Q: What does PBEsol on rescaled r2SCAN geometries give for migration of the Cl interstitial in cubic HfC [Fm-3m] (at rest Cl takes a site of C and pushes that atom out) (remark: not checked against measurements; a lower path may have been missed)?
A: The migration barrier for 3D diffusion without ZPE correction is 5.17 eV and the activation energy for three-dimensional migration including r2SCAN zero-point energy is 5.16 eV.

Q: What does RPBE on rescaled r2SCAN geometries give for Br migration by the interstitial mechanism in Ni3Al [Pm-3m] (on the way Br takes a site of Ni and pushes that atom out) (remark: not checked against measurements; run without spin, though r2SCAN would give the crystal moments; the small cell strains the interstitial, raising its energy; the small cell strains the saddle, raising its energy)?
A: The migration barrier for 3D diffusion without ZPE correction is 0.63 eV and the activation energy for three-dimensional migration including r2SCAN zero-point energy is 0.61 eV.

Q: What does DFT (r2SCAN) give for C migration by the interstitial mechanism in RuO2 [P42/mnm] (remark: not checked against measurements; run without spin, though r2SCAN would give the crystal moments; one hop wasn't confirmed by a DFT saddle, so a barrier may be higher)?
A: The migration barrier for 3D diffusion without ZPE correction is 1.39 eV and the activation barrier for 3D migration including zero-point vibrational energy is 1.36 eV.

Task: estimate the PBEsol on rescaled r2SCAN geometries result for migration of the B interstitial in hexagonal AlTi2N [P6_3/mmc] (remark: not checked against measurements).
Answer: migration barrier for 3D diffusion without ZPE correction 4.63 eV and activation energy for three-dimensional migration including r2SCAN zero-point energy 4.66 eV

Q: What does DFT (r2SCAN) give for migration of the He interstitial in orthorhombic RhSi [Pnma] (on the way He takes a site of Si and pushes that atom out) (remark: not checked against measurements)?
A: The migration barrier for 3D diffusion without ZPE correction is 1.22 eV and the activation barrier for 3D migration including zero-point vibrational energy is 1.16 eV.

Task: estimate the DFT (r2SCAN) result for migration of the O interstitial in trigonal V2N [P-31m] (remark: not checked against measurements).
Answer: migration barrier for 3D diffusion without ZPE correction 2.65 eV and activation barrier for 3D migration including zero-point vibrational energy 2.64 eV